Simulation summary

crystal & case & method & remark & result \\
\hline
N-decorated O vacancy near the interface of amorphous SiO2 on amorphous InGaZnO4 (interface model 2) & a-InGaZnO4 side of interface 1, d = 6.6 Å & DFT (r2SCAN) & one site in one model; not checked against measurements & energy released on binding a free N atom, with the defect in charge state 0 both before and after 5.33 eV; N binding energy with EF at the conduction band edge of a-InGaZnO4 (free-atom reference, positive = bound) 6.36 eV \\
N-decorated O vacancy near the interface of amorphous Al2O3 on amorphous InGaZnO4 & a-Al2O3 side of interface 1, d = 5.1 Å & HISS & one site in one model; a nearby site is lower; a lower state of another sort isn't counted; a lower structure may be missing; not checked against measurements & dissociation energy for release of a free N atom, EF = E_VBM of a-InGaZnO4 0.08 eV; energy released on binding a free N atom, with the Fermi level at mid-gap of amorphous InGaZnO4 1.86 eV; N binding energy with EF at the conduction band edge of a-InGaZnO4 (free-atom reference, positive = bound) 5.82 eV \\